Relaxed structures from a DFT study of interstitial Si near the interface of SiO2 on Si(001) (model 3)

They can include metastable forms and reference structures, such as a clean host or a free molecule. Learned potentials proposed many of the starting structures, and made any amorphous part.

A periodic cell (H6O69Si134, charge -1, net moment 1 μB), relaxed in r2SCAN:
209
Lattice="10.8886 0 0 0 10.8886 0 0.5359 0.1607 30.0152" pbc="T T T"
O 2.811 8.202 0.154
O 8.318 2.709 0.258
Si 1.661 7.111 0.632
Si 3.932 9.321 0.645
Si 4.421 4.108 0.669
Si 1.303 1.307 0.751
Si 7.256 1.567 0.81
Si 7.461 7.391 0.796
Si 9.152 9.108 0.778
Si 9.43 3.779 0.856
Si 2.825 5.415 1.863
Si 2.838 0.042 1.994
Si 8.329 5.528 1.992
Si 0.098 8.216 2
Si 5.579 8.222 1.961
Si 5.687 2.776 2.095
Si 8.308 10.851 2.126
Si 0.04 2.625 2.199
Si 1.489 4.095 3.34
Si 4.222 6.775 3.281
Si 4.229 1.394 3.359
Si 6.989 4.18 3.431
Si 9.716 6.799 3.405
Si 1.46 9.58 3.375
Si 6.84 9.576 3.434
Si 9.629 1.278 3.55
Si 2.853 2.75 4.709
Si 5.556 5.486 4.742
Si 2.854 8.162 4.653
Si 8.277 8.177 4.705
Si 5.531 0.05 4.787
Si 8.291 2.751 4.782
Si 0.164 5.438 4.754
Si 0.145 10.858 4.84
Si 1.501 1.391 6.114
Si 6.912 1.406 6.13
Si 4.203 4.109 6.09
Si 9.68 4.085 6.12
Si 1.519 6.823 6.081
Si 6.928 6.841 6.105
Si 4.171 9.526 6.083
Si 9.624 9.504 6.127
Si 8.295 5.453 7.437
Si 11.012 8.152 7.437
Si 2.836 10.894 7.449
Si 11.019 2.729 7.478
Si 5.553 2.764 7.458
Si 2.856 5.465 7.455
Si 5.554 8.201 7.452
Si 8.28 10.908 7.458
Si 4.194 1.389 8.787
Si 9.637 1.374 8.837
Si 1.493 4.096 8.817
Si 6.935 4.106 8.814
Si 4.207 6.832 8.826
Si 9.661 6.799 8.801
Si 1.46 9.534 8.799
Si 6.905 9.567 8.822
Si 5.54 0.069 10.148
Si 8.282 8.166 10.107
Si 2.854 2.731 10.153
Si 8.273 2.743 10.178
Si 11.014 5.441 10.151
Si 5.58 5.465 10.159
Si 2.826 8.2 10.154
Si 10.997 10.879 10.163
Si 1.499 1.354 11.497
Si 4.224 4.089 11.509
Si 9.657 4.099 11.523
Si 1.483 6.802 11.508
Si 6.947 6.829 11.51
Si 9.608 9.506 11.488
Si 4.172 9.609 11.489
Si 6.872 1.414 11.552
Si 11.021 2.704 12.805
Si 2.896 5.464 12.832
Si 10.942 8.115 12.809
Si 5.573 8.259 12.754
Si 8.214 10.852 12.791
Si 5.523 2.786 12.949
Si 8.295 5.459 12.868
Si 2.828 10.912 12.905
Si 9.597 1.314 14.06
Si 1.522 4.071 14.136
Si 4.263 6.928 14.12
Si 1.415 9.449 14.127
Si 6.863 9.545 14.229
Si 4.185 1.38 14.327
Si 6.943 4.159 14.288
Si 9.617 6.812 14.272
Si 10.9 10.787 15.377
Si 8.324 2.671 15.465
Si 11.035 5.384 15.491
Si 5.793 5.848 15.533
Si 2.838 8.18 15.469
Si 3.023 2.986 15.572
Si 8.245 8.214 15.595
Si 5.564 10.909 15.659
O 1.071 0.932 16.147
Si 4.301 4.591 16.632
Si 10.003 3.702 16.727
Si 1.707 6.574 16.744
Si 7.253 1.157 16.908
Si 3.998 9.625 16.874
Si 9.398 9.769 16.86
Si 0.682 2.078 17.215
O 2.233 2.795 17.232
Si 6.909 7.138 17.222
O 2.902 5.423 17.35
O 8.345 10.917 17.418
H 3.071 10.533 17.611
O 5.027 3.963 17.948
H 9.538 4.072 18.069
O 1.07 7.194 18.119
O 6.76 1.981 18.248
O 9.986 8.987 18.195
Si 5.366 8.51 18.359
Si 2.01 4.217 18.472
O 11.182 1.335 18.6
Si 6.255 3.399 18.838
O 7.477 4.465 18.949
O 9.544 6.42 18.907
Si 10.606 7.654 18.885
Si 7.959 6.026 19.105
O 5.997 9.76 19.252
O 4.731 7.473 19.493
Si 10.859 1.198 20.172
O 5.631 3.183 20.3
O 11.06 8.062 20.387
O 9.265 1.078 20.495
O 4.69 0.757 20.735
O 7.733 6.35 20.704
Si 5.631 10.337 20.724
O 0.66 10.706 20.689
O 0.563 2.506 20.886
Si 4.527 7.608 21.101
Si 4.682 2.293 21.25
O 3.16 2.788 21.231
Si 10.928 9.357 21.345
O 7.008 10.769 21.434
O 3.018 7.137 21.452
O 4.83 9.155 21.508
Si 8.574 0.137 21.636
O 1.532 4.862 21.577
O 9.345 9.602 21.616
Si 1.698 3.24 21.76
O 5.52 6.665 21.952
Si 7.022 6.111 22.148
Si 2.344 6.001 22.389
O 7.003 4.545 22.596
O 5.315 2.459 22.732
O 0.8 9.098 22.738
O 8.785 0.843 23.066
O 3.522 5.196 23.148
O 1.43 2.765 23.275
O 7.715 6.95 23.354
O 1.42 6.685 23.516
Si 6.268 3.467 23.572
H 1.908 3.191 23.994
Si 0.684 8.051 23.962
O 10.038 7.704 24.241
O 7.307 2.552 24.4
Si 8.146 1.172 24.507
O 5.388 4.286 24.659
Si 3.982 5.071 24.684
Si 8.591 7.2 24.696
O 7.204 10.806 24.962
O 4.137 6.535 25.334
O 1.343 8.679 25.276
O 2.796 4.195 25.368
O 9.383 1.414 25.516
O 8.722 5.799 25.514
O 7.976 8.36 25.657
O 5.459 8.823 25.758
H 2.876 10.587 25.899
Si 6.907 9.547 25.954
O 0.791 2.7 26.208
Si 4.57 7.638 26.444
Si 2.158 9.435 26.453
Si 10.183 2.225 26.66
Si 2.073 3.563 26.675
O 9.356 3.591 26.973
Si 8.986 5.175 26.992
O 3.239 8.35 27.035
O 3.153 2.595 27.377
O 5.313 4.147 27.436
O 6.961 10.161 27.457
O 1.676 4.781 27.644
O 5.418 6.827 27.568
O 1.115 9.957 27.574
O 5.419 1.436 27.743
O 10.219 6.009 27.663
O 7.626 5.36 27.837
O 10.363 1.179 27.887
Si 4.611 2.804 28.044
Si 6.045 5.436 28.132
Si 6.173 0.216 28.522
Si 0.588 5.528 28.583
Si 11.046 10.768 28.602
O 9.942 9.747 29.21
O 1.363 6.738 29.315
O 5.094 10.184 29.304
H 7.711 7.314 29.375
O 7.221 0.914 29.521
O 4.465 3.093 29.626
O 10.887 4.448 29.616
O 5.793 5.342 29.732
H 2.368 2.427 29.791
O 0.996 0.364 29.885

A periodic cell (H6O69Si134), relaxed in r2SCAN:
209
Lattice="10.8886 0 0 0 10.8886 0 0.5359 0.1607 30.0152" pbc="T T T"
O 2.822 8.196 0.14
O 8.327 2.704 0.237
Si 4.43 4.099 0.629
Si 1.672 7.101 0.6
Si 3.941 9.318 0.616
Si 1.307 1.293 0.716
Si 9.161 9.1 0.735
Si 7.265 1.559 0.777
Si 9.442 3.775 0.821
Si 7.465 7.383 0.754
Si 2.836 5.406 1.832
Si 5.588 8.212 1.93
Si 2.843 0.035 1.967
Si 8.33 5.52 1.954
Si 0.105 8.205 1.964
Si 5.69 2.765 2.061
Si 8.317 10.841 2.094
Si 0.05 2.618 2.169
Si 4.235 1.384 3.328
Si 1.497 4.089 3.309
Si 4.229 6.763 3.251
Si 1.464 9.57 3.342
Si 6.993 4.168 3.394
Si 9.719 6.79 3.366
Si 6.848 9.566 3.401
Si 9.639 1.268 3.518
Si 2.856 8.15 4.628
Si 2.857 2.738 4.684
Si 0.164 5.431 4.724
Si 5.561 5.47 4.715
Si 8.282 8.164 4.681
Si 5.536 0.038 4.76
Si 8.294 2.739 4.755
Si 0.15 10.846 4.814
Si 1.504 1.379 6.088
Si 6.911 1.395 6.105
Si 4.208 4.094 6.066
Si 9.681 4.079 6.092
Si 1.514 6.814 6.055
Si 6.929 6.824 6.075
Si 4.173 9.517 6.056
Si 9.628 9.493 6.102
Si 8.293 5.441 7.422
Si 2.851 5.451 7.43
Si 11.013 8.141 7.431
Si 5.555 8.185 7.429
Si 2.836 10.885 7.435
Si 8.278 10.895 7.44
Si 5.553 2.747 7.452
Si 11.019 2.716 7.458
Si 4.192 1.37 8.786
Si 9.637 1.359 8.816
Si 1.498 4.078 8.799
Si 6.933 4.096 8.805
Si 4.2 6.816 8.797
Si 9.656 6.784 8.791
Si 1.459 9.53 8.791
Si 6.902 9.552 8.802
Si 11.015 5.419 10.148
Si 8.274 8.157 10.115
Si 2.844 2.711 10.167
Si 8.269 2.719 10.182
Si 5.564 5.455 10.151
Si 2.832 8.188 10.151
Si 5.54 10.93 10.159
Si 10.992 10.877 10.169
Si 1.486 1.336 11.527
Si 4.223 4.077 11.513
Si 9.665 4.067 11.523
Si 1.479 6.796 11.491
Si 6.916 6.826 11.502
Si 9.598 9.51 11.497
Si 4.177 9.578 11.513
Si 6.864 1.394 11.564
Si 8.266 5.431 12.833
Si 2.891 5.467 12.837
Si 10.946 8.112 12.822
Si 5.57 8.243 12.832
Si 11.019 2.682 12.88
Si 8.2 10.844 12.851
Si 2.821 10.885 12.942
Si 5.519 2.764 12.985
Si 9.579 1.288 14.152
Si 1.533 4.099 14.166
Si 9.569 6.793 14.212
Si 4.259 6.877 14.171
Si 1.432 9.405 14.18
Si 6.941 4.168 14.294
Si 6.856 9.548 14.318
Si 4.139 1.381 14.374
Si 10.97 5.398 15.442
Si 8.273 2.679 15.547
Si 2.821 8.084 15.543
Si 10.924 10.738 15.479
Si 5.759 5.78 15.586
Si 8.271 8.164 15.634
Si 3.044 3.052 15.658
Si 5.512 10.933 15.75
O 1.083 0.938 16.158
Si 10.012 3.698 16.716
Si 4.518 4.393 16.849
Si 1.422 6.679 16.831
Si 3.985 9.556 16.922
Si 7.221 1.176 17.026
Si 9.377 9.723 16.951
Si 0.726 2.094 17.235
O 2.225 2.83 17.215
Si 6.937 7.052 17.238
O 8.304 10.891 17.242
O 5.747 3.482 17.488
O 0.616 7.783 17.717
H 3.048 10.424 17.694
O 1.947 5.641 17.957
H 9.692 4.149 18.08
Si 5.411 8.456 18.373
Si 2.839 4.373 18.531
O 9.556 9.122 18.483
O 11.174 1.325 18.581
O 7.116 1.768 18.572
Si 6.522 3.245 18.878
Si 10.432 7.826 18.919
O 9.567 6.448 18.973
O 7.657 4.387 19.119
Si 8.003 5.987 19.166
O 6.05 9.728 19.218
O 4.786 7.436 19.52
O 5.518 3.258 20.137
Si 10.895 1.224 20.169
O 11.135 8.128 20.344
O 9.311 1.091 20.515
O 4.774 0.787 20.635
O 7.71 6.418 20.719
Si 5.686 10.347 20.677
O 0.726 10.758 20.712
O 0.599 2.569 20.799
Si 4.553 7.637 21.122
Si 4.713 2.31 21.184
O 3.183 2.729 21.346
Si 11.003 9.396 21.35
O 7.062 10.738 21.408
O 1.584 4.896 21.503
O 3.039 7.184 21.46
O 4.847 9.197 21.469
Si 8.619 0.131 21.634
O 9.42 9.613 21.637
Si 1.708 3.276 21.723
O 5.531 6.72 22.018
Si 7.035 6.162 22.175
Si 2.367 6.018 22.359
O 5.462 2.457 22.612
O 7.044 4.59 22.595
O 0.875 9.1 22.733
O 8.799 0.839 23.067
O 3.539 5.2 23.115
O 1.31 2.856 23.23
O 7.749 6.995 23.365
Si 6.319 3.473 23.533
O 1.433 6.671 23.499
H 1.819 3.22 23.96
Si 0.729 8.051 23.952
O 10.08 7.73 24.246
O 7.345 2.571 24.393
Si 8.159 1.175 24.5
O 5.385 4.241 24.612
Si 3.998 5.057 24.646
Si 8.635 7.226 24.7
O 7.203 10.819 24.958
O 2.807 4.193 25.337
O 4.172 6.511 25.318
O 1.397 8.668 25.267
O 9.391 1.396 25.522
O 8.749 5.814 25.505
O 8.022 8.381 25.668
O 5.491 8.805 25.727
Si 6.927 9.548 25.935
H 2.917 10.588 25.908
O 0.81 2.686 26.175
Si 4.602 7.624 26.416
Si 2.202 9.426 26.444
Si 10.206 2.219 26.64
Si 2.089 3.555 26.636
O 9.39 3.591 26.96
Si 9.008 5.172 26.971
O 3.282 8.34 27.027
O 3.167 2.589 27.346
O 5.332 4.142 27.412
O 6.967 10.148 27.447
O 1.69 4.766 27.618
O 5.452 6.822 27.55
O 1.153 9.942 27.57
O 5.434 1.434 27.721
O 10.233 6.01 27.658
O 7.651 5.341 27.828
O 10.402 1.181 27.878
Si 4.623 2.8 28.008
Si 6.069 5.427 28.104
Si 6.181 0.211 28.493
Si 0.608 5.517 28.552
Si 11.068 10.756 28.574
O 9.951 9.737 29.175
O 1.384 6.728 29.288
H 7.714 7.309 29.335
O 5.097 10.19 29.287
O 7.23 0.901 29.501
O 4.467 3.087 29.596
O 10.915 4.443 29.602
H 2.369 2.402 29.745
O 5.809 5.333 29.709
O 0.992 0.332 29.888

A periodic cell (H6O69Si134), relaxed in r2SCAN:
209
Lattice="10.8886 0 0 0 10.8886 0 0.5359 0.1607 30.0152" pbc="T T T"
O 2.814 8.202 0.133
O 8.322 2.713 0.232
Si 4.42 4.103 0.638
Si 1.661 7.109 0.589
Si 3.938 9.323 0.606
Si 1.299 1.304 0.714
Si 9.152 9.108 0.734
Si 7.258 1.568 0.769
Si 9.436 3.785 0.814
Si 7.46 7.389 0.753
Si 2.825 5.416 1.829
Si 5.581 8.219 1.925
Si 2.842 0.045 1.956
Si 8.328 5.529 1.954
Si 0.1 8.215 1.96
Si 5.689 2.773 2.062
Si 8.31 10.852 2.089
Si 0.045 2.632 2.164
Si 4.223 6.773 3.245
Si 4.232 1.393 3.324
Si 1.491 4.1 3.308
Si 1.462 9.581 3.334
Si 6.992 4.177 3.393
Si 9.717 6.8 3.365
Si 6.842 9.575 3.395
Si 9.634 1.28 3.51
Si 2.855 8.163 4.622
Si 2.855 2.75 4.68
Si 0.165 5.444 4.725
Si 5.558 5.481 4.71
Si 8.279 8.177 4.677
Si 5.534 0.048 4.756
Si 8.296 2.749 4.753
Si 0.148 10.859 4.805
Si 1.503 1.39 6.082
Si 6.913 1.404 6.1
Si 4.206 4.107 6.064
Si 9.683 4.089 6.09
Si 1.518 6.829 6.052
Si 6.928 6.837 6.07
Si 4.173 9.527 6.052
Si 9.627 9.508 6.097
Si 5.555 2.758 7.443
Si 2.856 5.47 7.434
Si 8.296 5.455 7.415
Si 5.555 8.197 7.426
Si 11.014 8.155 7.422
Si 2.836 10.896 7.428
Si 8.281 10.91 7.44
Si 0.137 2.729 7.457
Si 4.192 1.385 8.775
Si 9.643 1.373 8.816
Si 1.498 4.098 8.797
Si 6.937 4.107 8.793
Si 4.212 6.833 8.808
Si 9.661 6.798 8.784
Si 1.462 9.538 8.784
Si 6.902 9.563 8.798
Si 5.536 0.054 10.149
Si 8.279 8.168 10.107
Si 2.859 2.74 10.156
Si 8.276 2.744 10.175
Si 11.013 5.436 10.151
Si 5.587 5.465 10.154
Si 2.827 8.198 10.155
Si 11.003 10.887 10.163
Si 1.493 1.371 11.501
Si 6.867 1.414 11.536
Si 4.238 4.1 11.517
Si 9.656 4.096 11.536
Si 1.489 6.793 11.504
Si 6.95 6.825 11.511
Si 9.608 9.512 11.485
Si 4.168 9.599 11.51
Si 10.944 8.106 12.821
Si 5.563 8.227 12.79
Si 8.207 10.869 12.807
Si 11.028 2.71 12.854
Si 2.897 5.462 12.864
Si 8.298 5.463 12.908
Si 2.824 10.945 12.931
Si 5.55 2.788 12.974
Si 9.572 1.335 14.101
Si 1.402 9.467 14.121
Si 1.537 4.072 14.187
Si 4.272 6.895 14.183
Si 6.856 9.544 14.223
Si 6.954 4.166 14.342
Si 9.652 6.792 14.31
Si 4.175 1.43 14.36
Si 10.857 10.761 15.42
Si 2.801 8.188 15.472
Si 8.363 2.716 15.565
Si 11.071 5.365 15.566
Si 8.241 8.213 15.594
Si 3.008 3.002 15.718
Si 5.739 5.755 15.653
Si 5.546 10.911 15.651
O 1.016 0.894 16.151
Si 1.752 6.588 16.821
Si 7.214 1.172 16.898
Si 10.05 3.719 16.897
Si 4.155 4.652 16.857
Si 3.971 9.635 16.867
Si 9.333 9.767 16.904
O 2.31 2.646 17.211
Si 6.885 7.176 17.208
Si 0.784 2.068 17.25
O 2.983 5.673 17.402
O 8.288 10.925 17.427
H 3.058 10.564 17.59
O 1.026 7.376 18.068
O 6.658 1.993 18.199
O 4.872 3.974 18.154
O 9.804 8.962 18.278
Si 5.341 8.539 18.367
O 0.341 1.29 18.608
Si 6.2 3.397 18.85
O 7.4 4.497 18.793
O 9.586 6.319 18.855
Si 10.586 7.694 18.896
Si 10.64 4.625 19.002
Si 7.897 6.018 19.064
O 5.964 9.795 19.247
O 4.743 7.487 19.495
H 9.62 4.091 19.972
Si 10.931 1.137 20.177
O 5.827 3.126 20.383
O 10.977 8.004 20.426
O 9.333 1.047 20.501
O 7.758 6.312 20.667
Si 5.643 10.343 20.744
O 0.695 10.619 20.673
O 4.705 0.763 20.803
O 0.683 2.415 20.903
O 3.272 2.903 21.068
Si 4.541 7.605 21.105
Si 4.749 2.314 21.264
Si 10.931 9.318 21.382
O 7.045 10.76 21.411
O 3.035 7.126 21.46
O 4.857 9.147 21.523
Si 8.603 0.144 21.644
O 1.562 4.817 21.616
Si 1.822 3.202 21.723
O 9.367 9.605 21.694
O 5.553 6.655 21.924
Si 7.051 6.101 22.131
Si 2.377 5.976 22.394
O 7.034 4.547 22.607
O 0.839 9.047 22.748
O 5.282 2.504 22.784
O 8.781 0.894 23.055
O 3.581 5.199 23.144
O 1.697 2.64 23.228
O 7.761 6.961 23.309
O 1.457 6.645 23.536
Si 6.281 3.492 23.596
H 2.132 3.113 23.945
Si 0.721 8.01 23.98
O 10.075 7.668 24.259
O 7.308 2.566 24.427
Si 8.145 1.185 24.502
O 5.438 4.342 24.689
Si 4.01 5.087 24.687
Si 8.608 7.195 24.674
O 7.205 10.81 24.936
O 2.832 4.182 25.35
O 4.115 6.55 25.347
O 1.372 8.647 25.293
O 9.384 1.401 25.518
O 8.696 5.792 25.496
O 7.99 8.364 25.623
O 5.471 8.821 25.736
Si 6.918 9.547 25.92
H 2.88 10.594 25.877
O 0.794 2.701 26.169
Si 4.58 7.651 26.44
Si 2.179 9.439 26.447
Si 10.193 2.227 26.639
Si 2.078 3.56 26.639
O 9.367 3.592 26.958
Si 8.98 5.171 26.968
O 3.27 8.38 27.056
O 3.141 2.592 27.369
O 5.301 4.15 27.429
O 6.972 10.161 27.428
O 1.673 4.785 27.601
O 10.21 6.014 27.638
O 5.435 6.834 27.559
O 1.136 9.966 27.569
O 5.418 1.438 27.72
O 7.629 5.342 27.834
O 10.386 1.196 27.881
Si 4.603 2.801 28.022
Si 6.047 5.435 28.112
Si 6.179 0.216 28.482
Si 0.588 5.531 28.538
Si 11.051 10.771 28.579
O 9.936 9.747 29.173
O 1.365 6.74 29.278
H 7.712 7.313 29.333
O 5.104 10.184 29.275
O 7.225 0.911 29.489
O 4.461 3.082 29.611
O 10.9 4.455 29.588
H 2.354 2.409 29.737
O 5.792 5.342 29.717
O 0.973 0.344 29.894

A periodic cell (H6O69Si134, charge +1, net moment 1 μB), relaxed in r2SCAN:
209
Lattice="10.8886 0 0 0 10.8886 0 0.5359 0.1607 30.0152" pbc="T T T"
O 8.328 2.701 0.24
O 2.822 8.19 0.15
Si 4.416 4.099 0.626
Si 1.671 7.097 0.604
Si 3.938 9.314 0.625
Si 1.301 1.282 0.714
Si 9.153 9.095 0.738
Si 7.26 1.559 0.773
Si 9.443 3.77 0.824
Si 7.46 7.376 0.759
Si 2.832 5.404 1.84
Si 5.586 8.206 1.937
Si 2.839 0.03 1.972
Si 8.33 5.515 1.957
Si 0.1 8.202 1.966
Si 5.684 2.764 2.055
Si 8.311 10.839 2.094
Si 0.051 2.612 2.17
Si 4.234 1.381 3.327
Si 1.496 4.082 3.313
Si 4.229 6.758 3.256
Si 1.462 9.564 3.345
Si 6.99 4.163 3.393
Si 9.719 6.785 3.368
Si 6.848 9.562 3.404
Si 9.637 1.263 3.517
Si 2.857 8.147 4.631
Si 2.86 2.734 4.687
Si 0.165 5.428 4.726
Si 5.563 5.465 4.718
Si 8.284 8.161 4.684
Si 5.536 0.036 4.761
Si 8.295 2.735 4.754
Si 0.15 10.842 4.816
Si 1.507 1.375 6.09
Si 6.915 1.39 6.106
Si 4.212 4.089 6.069
Si 9.682 4.075 6.092
Si 1.517 6.809 6.057
Si 6.933 6.82 6.078
Si 4.176 9.513 6.057
Si 9.632 9.488 6.105
Si 2.855 5.447 7.433
Si 8.298 5.438 7.425
Si 11.019 8.138 7.434
Si 5.56 8.182 7.431
Si 2.841 10.881 7.437
Si 8.284 10.892 7.441
Si 0.135 2.714 7.46
Si 5.56 2.743 7.454
Si 4.2 1.364 8.787
Si 9.644 1.354 8.817
Si 1.501 4.075 8.803
Si 6.941 4.092 8.808
Si 4.207 6.812 8.798
Si 9.663 6.781 8.794
Si 1.467 9.526 8.795
Si 6.911 9.548 8.803
Si 8.284 8.155 10.118
Si 2.853 2.707 10.166
Si 8.279 2.716 10.186
Si 11.022 5.419 10.155
Si 5.574 5.453 10.152
Si 2.841 8.182 10.154
Si 5.551 10.926 10.161
Si 11.001 10.874 10.171
Si 1.498 1.334 11.528
Si 4.23 4.073 11.511
Si 9.673 4.063 11.53
Si 1.488 6.795 11.499
Si 6.925 6.824 11.504
Si 9.609 9.508 11.499
Si 4.195 9.57 11.512
Si 6.879 1.386 11.567
Si 8.275 5.434 12.839
Si 2.907 5.464 12.84
Si 10.958 8.116 12.829
Si 5.588 8.241 12.839
Si 11.032 2.677 12.883
Si 8.216 10.841 12.857
Si 2.83 10.87 12.936
Si 5.531 2.767 12.982
Si 9.6 1.285 14.157
Si 1.536 4.109 14.171
Si 9.582 6.794 14.214
Si 4.265 6.881 14.176
Si 1.45 9.403 14.191
Si 6.952 4.159 14.302
Si 6.881 9.539 14.325
Si 4.186 1.335 14.359
Si 10.978 5.409 15.459
Si 10.963 10.755 15.485
Si 8.284 2.666 15.551
Si 3.044 2.987 15.612
Si 5.791 5.819 15.598
Si 2.836 8.086 15.56
Si 8.298 8.162 15.645
Si 5.544 10.914 15.768
O 1.111 0.987 16.162
Si 9.997 3.719 16.724
Si 4.63 4.282 16.743
Si 1.447 6.673 16.845
Si 4.001 9.558 16.938
Si 7.258 1.156 17.041
Si 9.425 9.717 16.956
Si 0.677 2.099 17.255
O 2.205 2.866 17.287
Si 6.967 7.068 17.271
O 8.342 10.874 17.253
O 5.822 3.439 17.468
H 3.064 10.437 17.698
O 0.711 7.727 17.829
O 2.016 5.559 17.91
H 9.702 4.163 18.095
Si 2.883 4.252 18.278
Si 5.429 8.471 18.393
O 9.62 9.111 18.478
O 11.141 1.301 18.581
O 7.173 1.753 18.588
Si 6.585 3.23 18.884
O 9.59 6.451 19.013
Si 10.469 7.821 18.974
O 7.694 4.388 19.118
Si 8.025 5.992 19.198
O 6.07 9.744 19.23
O 4.798 7.448 19.528
O 5.54 3.26 20.102
Si 10.877 1.242 20.182
O 11.134 8.148 20.407
O 9.301 1.13 20.543
O 4.762 0.799 20.612
O 0.603 2.615 20.733
O 7.704 6.413 20.739
Si 5.689 10.367 20.686
O 0.715 10.79 20.744
Si 4.702 2.328 21.141
O 3.173 2.798 21.147
Si 4.554 7.656 21.131
O 1.612 4.931 21.401
Si 10.992 9.43 21.396
O 7.049 10.789 21.421
O 3.033 7.224 21.452
O 4.856 9.214 21.475
O 9.403 9.646 21.645
Si 8.608 0.166 21.662
Si 1.722 3.316 21.658
O 5.515 6.72 22.021
Si 7.016 6.154 22.194
Si 2.343 6.048 22.323
O 5.371 2.497 22.597
O 7.013 4.576 22.586
O 0.856 9.149 22.783
O 8.791 0.868 23.091
O 3.49 5.216 23.1
O 1.389 2.872 23.163
O 1.363 6.673 23.433
O 7.72 6.98 23.387
Si 6.264 3.479 23.532
H 1.862 3.26 23.909
Si 0.696 8.049 23.961
O 10.042 7.745 24.234
O 7.268 2.552 24.384
Si 8.118 1.179 24.519
O 5.343 4.27 24.6
Si 3.949 5.075 24.638
Si 8.613 7.223 24.718
O 7.18 10.805 24.949
O 2.762 4.19 25.308
O 4.113 6.526 25.314
O 1.38 8.595 25.295
O 9.336 1.419 25.549
O 8.752 5.812 25.517
O 7.998 8.374 25.684
O 5.467 8.799 25.719
Si 6.901 9.542 25.939
H 2.866 10.565 25.864
O 0.781 2.68 26.165
Si 4.575 7.626 26.417
Si 2.174 9.41 26.446
Si 2.059 3.553 26.623
Si 10.181 2.224 26.658
O 9.381 3.602 26.988
Si 8.998 5.181 26.992
O 3.271 8.354 27.047
O 3.148 2.599 27.33
O 5.32 4.138 27.406
O 6.943 10.151 27.444
O 5.429 6.814 27.537
O 1.663 4.771 27.597
O 1.127 9.941 27.562
O 5.407 1.431 27.725
O 10.214 6.023 27.684
O 7.632 5.351 27.832
O 10.387 1.182 27.888
Si 4.6 2.802 28.005
Si 6.049 5.426 28.101
Si 6.164 0.215 28.496
Si 0.601 5.518 28.557
Si 11.052 10.752 28.579
O 9.936 9.732 29.179
O 1.39 6.721 29.291
H 7.706 7.303 29.341
O 5.093 10.19 29.3
O 7.222 0.909 29.493
O 4.441 3.093 29.592
O 10.922 4.438 29.609
H 2.36 2.386 29.738
O 5.787 5.336 29.705
O 0.983 0.319 29.892
